DFT results

Within r2SCAN, Ta2W2O11 (R-3m) is found to have a high-frequency dielectric constant ε∞ (r2SCAN) of 3.98.

Within r2SCAN, Al5 As12 Ga4 In3 (I-4, no. 82) is found to have a high-frequency dielectric constant ε∞ (r2SCAN) of 10.14.

LiScS2 (R-3m) was studied in r2SCAN, where its high-frequency dielectric constant ε∞ (r2SCAN) equals 6.22.

Br7 Cl24 I12 Na1 Sb4 (P1, no. 1) was studied in r2SCAN, where its high-frequency dielectric constant ε∞ (r2SCAN) equals 4.54.

Zr4O6(OH)4·H2O (Cc, no. 9) was studied in r2SCAN, where its high-frequency dielectric constant ε∞ (r2SCAN) equals 3.76.

Within r2SCAN, alpha-PbO2-type SnO2 (Pbcn) is found to have a high-frequency dielectric constant ε∞ (r2SCAN) of 4.18. When SnO2 (rutile, P42/mnm) is measured, the electronic permittivity is 4.

Ga2HfS4 (P3m1) was studied in r2SCAN, where its high-frequency dielectric constant ε∞ (r2SCAN) equals 6.55.

Within r2SCAN, ordered MgSe0.5S0.5 (R-3m, no. 166) is found to have a high-frequency dielectric constant ε∞ (r2SCAN) of 5.33.

Within r2SCAN, Rb6K2Na3InAl4F24 (R-3m) is found to have a high-frequency dielectric constant ε∞ (r2SCAN) of 2.14.

Po2 S11 Se11 W12 (P31m, no. 157) was studied in r2SCAN, where its high-frequency dielectric constant ε∞ (r2SCAN) equals 11.62.

Within r2SCAN, Cu1 La1 S2 (P2_1/c, no. 14) is found to have a high-frequency dielectric constant ε∞ (r2SCAN) of 8.24.

Within r2SCAN, Mg2 N3 Ta1 (C2/m, no. 12) is found to have a high-frequency dielectric constant ε∞ (r2SCAN) of 7.30.

Within r2SCAN, Ag1 Li1 Na2 O2 (Ibam, no. 72) is found to have a high-frequency dielectric constant ε∞ (r2SCAN) of 3.88.

Be1 O2 Zn1 (I-42d, no. 122) was studied in r2SCAN, where its high-frequency dielectric constant ε∞ (r2SCAN) equals 3.58.

Cd3TeSeS (P3m1) was studied in r2SCAN, where its high-frequency dielectric constant ε∞ (r2SCAN) equals 6.81.

TiGe2O6 (Pmn21) was studied in r2SCAN, where its high-frequency dielectric constant ε∞ (r2SCAN) equals 4.92.

LaAgAlTaO6 (P4/nmm) was studied in r2SCAN, where its high-frequency dielectric constant ε∞ (r2SCAN) equals 4.73.

MgPdTeO6 (Pnc2) was studied in r2SCAN, where its high-frequency dielectric constant ε∞ (r2SCAN) equals 6.88.

Within r2SCAN, ordered AlSb0.2As0.8 (I-4, no. 82) is found to have a high-frequency dielectric constant ε∞ (r2SCAN) of 8.70.

Cr2 O7 Rb2 (C2/c, no. 15) was studied in r2SCAN, where its high-frequency dielectric constant ε∞ (r2SCAN) equals 2.77.

Within r2SCAN, Cu1 S3 Sc1 Zn1 (R3m, no. 160) is found to have a high-frequency dielectric constant ε∞ (r2SCAN) of 7.76.

Within r2SCAN, ordered Ge0.125Si0.875C (P3m1, no. 156) is found to have a high-frequency dielectric constant ε∞ (r2SCAN) of 6.73.

Within r2SCAN, In1 Mg11 S4 Se8 (P1, no. 1) is found to have a high-frequency dielectric constant ε∞ (r2SCAN) of 4.54.

Within r2SCAN, Al1 F12 Li1 Sn2 (P-31c, no. 163) is found to have a high-frequency dielectric constant ε∞ (r2SCAN) of 2.11.

Within r2SCAN, O6 Te2 Zr1 (P2_1/c, no. 14) is found to have a high-frequency dielectric constant ε∞ (r2SCAN) of 4.38.

Ba1 S4 W1 (I4_1/a, no. 88) was studied in r2SCAN, where its high-frequency dielectric constant ε∞ (r2SCAN) equals 5.13.

ordered ZnTe0.75Se0.25 (P-43m, no. 215) was studied in r2SCAN, where its high-frequency dielectric constant ε∞ (r2SCAN) equals 7.52.

Within r2SCAN, beta′-MoO3 (P21/c) is found to have a high-frequency dielectric constant ε∞ (r2SCAN) of 5.48. Measurements on MoO3 (Pnma) find an electronic permittivity of 5 (300 K, average over directions).

Cd2 P2 Se2 Sr3 (R-3m, no. 166) was studied in r2SCAN, where its high-frequency dielectric constant ε∞ (r2SCAN) equals 6.89.

CdIn2GeN4 (I-42m) was studied in r2SCAN, where its high-frequency dielectric constant ε∞ (r2SCAN) equals 7.60.

Within r2SCAN, BeGeAs2 (Pna21) is found to have a high-frequency dielectric constant ε∞ (r2SCAN) of 10.80.

Within r2SCAN, N1 Nb1 O7 Rb4 Sr2 Zr1 (Pc, no. 7) is found to have a high-frequency dielectric constant ε∞ (r2SCAN) of 3.69.